Calculated properties

| crystal | symmetry | system | theory | remark | result |
|---|---|---|---|---|---|
| hexagonal Laves phase zirconium dialuminide | - | neutral V_Zr center, 36-atom cell | DFT-r2SCAN | - | DOS within ~0.4 eV of EF 0.331 states/eV per atom |
| tin silicide (SnSi11) | #5 | - | DFT (LDA) | doubtful: it relaxed to a cell whose proportions differ from the given one's by over 8% | directional harmonic mean hole mass ⟨1/mh*⟩⁻¹ 0.211 mₑ |